Computed values

Crystal  Symmetry  Case  Method  Result
BaCu3AuTe2 (103)  No. 129  -  GGA-PBEsol  work function Φ 3.8 eV
Zn2GeSiN4  I-4  (110) surface  r²SCAN  γ$_{surf}$ 2.1 J/m^2
Al3BS6  Pmn21  -  r²SCAN  formation enthalpy -1.0 eV per atom
IrBe$_{5}$  F$\bar{4}$3m  -  r²SCAN  inverse absorption coefficient α⁻¹ at 30.4 nm from time-dependent density functional theory 35.2 nm; inverse absorption coefficient α⁻¹ at 58.4 nm from time-dependent density functional theory 10.3 nm; reflectivity at 30.4 nm (TDDFT) 0.56 %; reflectivity at 58.4 nm (TDDFT) 25.0 %